1. MoCo₃Si₄ (R3, rhombohedral): PET-OMat-S (machine-learned potential) wavenumber of the lowest-lying optical phonon at the Brillouin zone centre (negative if imaginary) 148.8 cm^-1
2. Cs₂POF₅ (I4mm, tetragonal): DFT-PBEsol Voigt–Reuss–Hill shear modulus 6.71 GPa, Young's modulus (Voigt–Reuss–Hill average) 17.99 GPa, elastic constant C11 27.11 GPa, elastic constant C12 14.38 GPa, elastic constant C13 14.55 GPa
3. CdTiSeO₆ (P312, trigonal): DFT-r2SCAN (remark: without LO-TO splitting) maximum zone-center phonon frequency (no LO-TO splitting) 701 cm^-1
4. MgIr₄Zn₂Ga (P4/mmm, tetragonal): optPBE-vdW formation enthalpy -0.3 eV atom⁻¹
5. Nb₂Co₅Ni (Cmmm, orthorhombic): DFT-r2SCAN magnetization M 0.6 Bohr magnetons per atom
6. HfPd₃ (Pm3̄m, cubic): vdW-DF-cx (remark: without LO-TO splitting) maximum zone-center phonon frequency (no LO-TO splitting) 207 cm^-1
7. TaRhNi₂ (P4/mmm, tetragonal): DFT-r2SCAN (remark: without LO-TO splitting) maximum zone-center phonon frequency (no LO-TO splitting) 256 cm^-1
8. MgAl2Se4 (Cccm): BLYP mean atomic volume 26 Å3/atom
9. BSe (boron monoselenide) (P6₃mc, hexagonal): LDA+SOC density of states N(E) averaged over approximately EF ± 0.2 eV 0.373 states/eV per atom, mean magnitude of the group velocity on the Fermi surface 6.248 10⁵ m/s
10. ilmenite-type MnNiO₃ (R3̄, rhombohedral), -1% (0001) biaxial strain: MGGAC largest local magnetic moment (spin contribution) 2.727 Bohr magnetons; vs experiment: unstrained MnNiO3 (R-3): ordered moment 2.2 μB (for Mn, neutron diffraction)
11. NbRuAl (Cmcm, orthorhombic): DFT-r2SCAN bulk resistivity at room temperature 45 μΩ·cm
12. Ti₂NbAl₃ (P6̄m2, hexagonal): DFT-HSE06 (remark: doubtful: it includes the strain energy of another functional's geometry) formation enthalpy -0.3 eV atom⁻¹